Calculations on Zr substituting for Ti in D019 Ti3In (P63/mmc) (1 in 18) with r2SCAN yield an a-axis length of 5.928 angstrom, a c-axis length of 4.800 angstrom, an average distance from the impurity site to the 12 nearest atoms of 2.989 angstrom and a volumetric strain based on volume per atom of 1.405 %.